Q: What does PBEsol ΔSCF on r2SCAN+rVV10 geometries give for a C atom (bonded to 2 H and C) of intact adsorbed C2H4 on fluorinated monoclinic HfO2(001), with 7.6 bridging F per nm² (coverage 0.95 per nm²) (remark: its lab check passed, but had no case like this; one of several forms of this termination; the surface is metastable, as it has a lower form)?
A: The C 1s binding energy (referenced to the vacuum level of the adsorbate-free surface, calibrated to one measured line) is 290.70 eV.